Simulation summary

At the r²SCAN+rVV10 level, triclinic Hf4Ni2AsP (P-1) (remark: doubtful: it includes the strain energy of another functional's geometry) shows a mixing energy relative to Hf2NiP and Hf2NiAs in the P21/m structure of 3.068 meV per atom. At the N12 level, Ge substituting for Pd in PdSe2 (Pa-3) (1 in 8) shows a substitution energy E_sub of 0.76 eV. According to DFT-PBEsol, a neutral Al vacancy (next to 1 As and 3 P) in In2Al2P3As (P3m1) (32-atom cell, from the pure elements) has a formation enthalpy of 4.48 eV. At the DFT (r2SCAN) level, cubic Li2O(311) (Fm-3m) (slab thickness = 5.5 Å) shows an E_surf of 1.57 J m⁻². At the DFT (r2SCAN) level, arsenic incorporated on the nitrogen sublattice (site 2 of 4) in rhombohedral Ga5Al3N4P4 (R3m) (1 out of 12) shows a substitution energy E_sub of 0.16 eV. At the DFT (LDA) level, FeCo4 (P-6m2) (remark: doubtful: it includes the strain energy of another functional's geometry) shows an E_form of 0.02 eV/atom. At the DFT (r2SCAN) level, a neutral aluminum-on-magnesium antisite defect in orthorhombic SrMgInAl2 (Imm2) (25-atom supercell, referenced to the pure elements) shows a formation enthalpy of 0.10 eV. At the optB86b-vdW level, a sheet of ZrSeTe (P21/m) (1 layer) shows an average DOS within approximately ±0.2 eV of the Fermi level of 0.182 states/eV per atom. According to DFT-PBEsol, palladium incorporated on the rhodium sublattice in monoclinic Ir4Rh (C2/m) (1 out of 6) has a substitution energy E_sub of 0.47 eV. According to DFT (r2SCAN), monoclinic PtPd6Ag2(100) (C2/m) (slab thickness = 8.3 Å) has a calculated VBM–CBM gap of 0.00 eV. According to DFT (r2SCAN), monoclinic CsKLaBiSe4 (P2/m) has a calculated VBM–CBM gap of 2.09 eV. At the r²SCAN+D3(BJ)-ATM level, monoclinic Sr3V2AsO7 (Cm) (dopant pair: middle) (remark: doubtful: the reference from which the result counts may be unsound) shows an E(pair) − E(isolated defects) of -0.545 eV. At the DFT (r2SCAN) level, the (101) surface of Ba5Mg4Ga (P4/mmm) (8.1 Å film) shows a mean nearest-neighbour distance of 3.391 Å, a film thickness (nucleus to nucleus) of 7.723 Å and a smallest interatomic separation of 2.670 Å. At the DFT (r2SCAN) level, orthorhombic Pb2CdTe3(001) (Immm) (slab thickness = 6.6 Å) shows an E_surf of 0.50 J m⁻². At the HSE06+D3 level, a sheet of HRhS2 (Pmn21) (3 layers) shows an EA of 4.53 eV. At the DFT-PBEsol level, rhombohedral TaRuCu3Pt (R3m) shows an average DOS within approximately ±0.4 eV of the Fermi level of 0.821 states/eV per atom.